hybrid DFT (HSE06) gives a neutral Cd antisite on the Hg site (site 2 of 4) in ordered Cd0.2Hg0.8S0.4Se0.6 in Imm2 (30 atoms/cell) a theoretical largest eigenvalue gap in the neighborhood of the Fermi level of 0.397 eV and a theoretical ε(lowest unoccupied) − ε(highest occupied) of 0.397 eV.
DD-r2SCANH gives La2Y2Sc2O9 in Cm a theoretical largest eigenvalue gap in the neighborhood of the Fermi level of 6.263 eV and a theoretical ε(lowest unoccupied) − ε(highest occupied) of 6.263 eV.